First-principles data

r²SCAN+D3(BJ) run on B1 yttrium nitride, As-on-N substitution, 1-in-27 replacement finished: substitution energy = 3.2 eV
PET-OMAD-S (machine-learned potential) run on 4H(b)-tantalum diselenide, Te-on-Se substitution (site 1 of 2), 1-in-24 replacement (remark: doubtful: it includes the strain energy of another functional's geometry) finished: substitution energy = 0.7 eV
N12 run on BaCrO4 [I41/a], W substituting for Cr, 1 in 10 (remark: doubtful: it includes the strain energy of another functional's geometry) finished: substitution energy = -1.7 eV
r2SCAN run on tantalum pentoxide (Ta₂O₅) [Cmmm], In-on-Ta substitution, 1-in-12 replacement finished: substitution energy = 9.0 eV
r2SCAN run on CaMgCu [P31m], Au substituting for Cu (next to 3 Ca and 6 Mg), 1 in 18 finished: substitution energy = -1.6 eV
PET-OMAD-S (machine-learned potential) run on Li₂Tl [Cmcm], Cd-on-Tl substitution, 1-in-12 replacement finished: substitution energy = 0.2 eV
PBEsol run on Ga₆AlP₂As₅ [Cm], Sb-on-P substitution (next to 1 Al and 3 Ga), 1-in-6 replacement finished: substitution energy = 0.9 eV
SevenNet-0 (machine-learned potential) run on Fe₂AgS₃ [Cmce], N-on-S substitution (4-fold site), 1-in-12 replacement finished: substitution energy = 1.7 eV
r2SCAN run on cadmium selenide (CdSe) [Fm-3m], Au-on-Cd substitution, 1-in-16 replacement finished: substitution energy = 1.7 eV
HSE06 run on La2AgAl7 [P-4m2], Ge substituting for Al (site 2 of 5), 1 in 28 finished: substitution energy = 0.4 eV
PET-OMAD-S (machine-learned potential) run on Zr₆FeAs₂ [P31m], Si-on-As substitution, 1-in-6 replacement finished: substitution energy = 0.8 eV
PBEsol run on ullmannite-type IrSbSe, Fe-on-Ir substitution, 1-in-8 replacement finished: substitution energy = 1.1 eV
r²SCAN-L run on K₂HfPoO₆ [Fm-3m], Nb-on-Hf substitution, 1-in-4 replacement finished: substitution energy = 1.3 eV
r²SCAN+D3(BJ)-ATM run on ordered Mg₀.₇₅Zn₀.₂₅Se [P-43m], Sb-on-Se substitution, 1-in-16 replacement (remark: doubtful: it includes the strain energy of another functional's geometry) finished: substitution energy = 3.6 eV
r²SCAN+SOC run on Y₂ScAg [P4/mmm], Cd-on-Sc substitution, 1-in-8 replacement (remark: doubtful: it includes the strain energy of another functional's geometry) finished: substitution energy = -0.7 eV
r2SCAN run on In₇P₂As₄Sb [Cm], Ga-on-In substitution (site 7 of 7), 1-in-21 replacement finished: substitution energy = 0.0 eV
vdW-DF-cx run on Au₄AgCu₂ [Pbam], Pd-on-Au substitution (12-fold site), 1-in-16 replacement (remark: doubtful: it includes the strain energy of another functional's geometry) finished: substitution energy = -0.2 eV
r2SCAN run on silver metaborate (AgBO₂) [I-42d], H-on-O substitution, 1-in-16 replacement finished: substitution energy = 3.9 eV
PBEsol run on Sr₂Pd [I4/mmm], Au-on-Pd substitution, 1-in-9 replacement finished: substitution energy = -0.4 eV
HSE06 run on Sr₂Fe₃O₃S₂ [Pbam], Bi-on-S substitution, 1-in-8 replacement finished: substitution energy = 4.1 eV
HSE06 run on TaNb₆In [Pm-3], Ge-on-In substitution, 1-in-4 replacement finished: substitution energy = -1.4 eV
PBEsol run on manganese aluminum (MnAl) [P4/mmm], Sc-on-Mn substitution, 1-in-16 replacement finished: substitution energy = 0.6 eV
PBEsol run on lithium manganese borate (LiMnBO₃) [P-6], Pb-on-Li substitution, 1-in-6 replacement (remark: not the ground state) finished: substitution energy = 4.9 eV
vdW-DF3-opt1 run on Sr₂AgGeSi₂ [Fmmm], C-on-Si substitution, 1-in-8 replacement (remark: doubtful: it includes the strain energy of another functional's geometry) finished: substitution energy = 2.4 eV
r²SCAN+rVV10 run on cadmium stannate (Cd₂SnO₄) [Pbam], Ge-on-Sn substitution, 1-in-4 replacement finished: substitution energy = 0.4 eV
BEEF-vdW run on Au₂CuIn [I-4m2], Hg-on-In substitution, 1-in-9 replacement (remark: doubtful: it includes the strain energy of another functional's geometry) finished: substitution energy = 0.8 eV
HSE06 run on ZnIr₂Se₄ [I4₁/amd], Sb-on-Se substitution, 1-in-16 replacement (remark: doubtful: it includes the strain energy of another functional's geometry) finished: substitution energy = 1.6 eV
MACE-MPA-0 (machine-learned potential) run on V5Si3 [P63/mcm], Sb substituting for Si, 1 in 12 finished: substitution energy = 1.7 eV
GAM run on Ti2Pd3In [P-3m1], Zr substituting for Ti (next to 3 In, 8 Pd and 3 Ti), 1 in 12 finished: substitution energy = -0.3 eV
rev-vdW-DF2 run on Sc₅As₂Se₂ [Cmce], vanadium-on-Sc substitution (next to 4 As and 2 Se), 1-in-20 replacement (remark: doubtful: it includes the strain energy of another functional's geometry) finished: substitution energy = 1.4 eV
optB86b-vdW run on Mg₅RhAg [P4/mmm], Pd-on-Rh substitution, 1-in-4 replacement (remark: doubtful: it includes the strain energy of another functional's geometry) finished: substitution energy = -0.3 eV
PBEsol run on Sn3Ge3Si [Cm], In substituting for Sn (site 5 of 6), 1 in 18 finished: substitution energy = 0.1 eV